{"formula": "antiperovskite La3AlN", "sg": "Pm-3m", "xc": "r2SCAN meta-GGA", "redness a* less yellowness b*": 5.5}
{"formula": "Hf1 N1 Ti1", "sg": "Cmmm, no. 65", "xc": "r2SCAN meta-GGA", "redness a* less yellowness b*": -0.9}
{"formula": "HfGe", "sg": "Pnma", "xc": "r2SCAN+rVV10", "redness a* less yellowness b*": -3.4}
{"formula": "Co2 Fe1", "sg": "I4/mmm, no. 139", "xc": "r2SCAN meta-GGA", "redness a* less yellowness b*": 6.2}
{"formula": "N4 Nb1 Ti4", "sg": "I4/m, no. 87", "xc": "r2SCAN meta-GGA", "redness a* less yellowness b*": -9.1}
{"formula": "Bi8 La4 Zn3", "sg": "I-42m, no. 121", "xc": "r2SCAN meta-GGA", "redness a* less yellowness b*": 3.4}
{"formula": "Bi1 La1 Sb1", "sg": "Cmce, no. 64", "xc": "r2SCAN+rVV10", "redness a* less yellowness b*": 4.7}
{"formula": "Mg2 Sn1 Zr1", "sg": "P4/mmm, no. 123", "xc": "r2SCAN meta-GGA", "redness a* less yellowness b*": -0.6}
{"formula": "C4 Nb1 Zr3", "sg": "R-3m, no. 166", "xc": "r2SCAN meta-GGA", "redness a* less yellowness b*": -0.4}
{"formula": "In1 Pt7 Sb2", "sg": "I4/mmm, no. 139", "xc": "r2SCAN+rVV10", "redness a* less yellowness b*": -3.9}
{"formula": "C3 Ti2 V2", "sg": "R-3m, no. 166", "xc": "r2SCAN meta-GGA", "redness a* less yellowness b*": -3.3}
{"formula": "Cu4Zn3Ga", "sg": "P4/mmm", "xc": "r2SCAN meta-GGA", "redness a* less yellowness b*": 4.2}
{"formula": "Sc3 Sn7", "sg": "Cmmm, no. 65", "xc": "r2SCAN meta-GGA", "redness a* less yellowness b*": 1.3}
{"formula": "N1 Y1 Zr1", "sg": "P-6m2, no. 187", "xc": "r2SCAN meta-GGA", "redness a* less yellowness b*": -3.1}
{"formula": "CuAl2-type iron distannide", "xc": "r2SCAN meta-GGA", "redness a* less yellowness b*": 3.4}
{"formula": "La3 Sn7", "sg": "Cmmm, no. 65", "xc": "r2SCAN meta-GGA", "redness a* less yellowness b*": 3.5}
{"formula": "Bi1 La1 Sr1", "sg": "I4/mmm, no. 139", "xc": "r2SCAN+rVV10", "redness a* less yellowness b*": 5.2}
{"formula": "Ga1 Ho4 Se3", "sg": "Pm-3m, no. 221", "xc": "r2SCAN+rVV10", "redness a* less yellowness b*": 4.8}
{"formula": "Ag2 Te3", "sg": "Fdd2, no. 43", "xc": "r2SCAN+rVV10", "redness a* less yellowness b*": -2.5}
{"formula": "terbium monosulfide (TbS)", "sg": "Pm-3m, no. 221", "xc": "r2SCAN meta-GGA", "redness a* less yellowness b*": -9.5}
{"formula": "Ga2 Mg1 Zr1", "sg": "P4/mmm, no. 123", "xc": "r2SCAN meta-GGA", "redness a* less yellowness b*": 3.7}
{"formula": "Al1 Cu1 Zr4", "sg": "I422, no. 97", "xc": "r2SCAN meta-GGA", "redness a* less yellowness b*": -3.3}
{"formula": "Hf1 N4 Ti4", "sg": "I4/m, no. 87", "xc": "r2SCAN meta-GGA", "redness a* less yellowness b*": -13.6}
{"formula": "Ga1 Te3 Y4", "sg": "P2/c, no. 13", "xc": "r2SCAN+rVV10", "redness a* less yellowness b*": -7.1}
{"formula": "Al1 Fe3 Tb2", "sg": "R-3m, no. 166", "xc": "r2SCAN meta-GGA", "redness a* less yellowness b*": -1.4}
{"formula": "O1 Re1 Sc3", "sg": "C2/m, no. 12", "xc": "r2SCAN meta-GGA", "redness a* less yellowness b*": 1.0}
{"formula": "Ru5Si3", "sg": "Pbam", "xc": "r2SCAN meta-GGA", "redness a* less yellowness b*": 3.7}
{"formula": "Ba4Zn3Ga5", "sg": "P-6m2", "xc": "r2SCAN meta-GGA", "redness a* less yellowness b*": 2.6}
{"formula": "Mg3HfPt4", "sg": "Pmma", "xc": "r2SCAN meta-GGA", "redness a* less yellowness b*": -3.5}
{"formula": "Ti3BiTe", "sg": "P21/m", "xc": "r2SCAN meta-GGA", "redness a* less yellowness b*": -0.8}
{"formula": "Ag2 Bi1 Cu1 Se4", "sg": "I-4, no. 82", "xc": "r2SCAN meta-GGA", "redness a* less yellowness b*": 19.8}
{"formula": "As2 Cd1 Sn2", "sg": "I41/amd, no. 141", "xc": "r2SCAN+rVV10", "redness a* less yellowness b*": 8.0}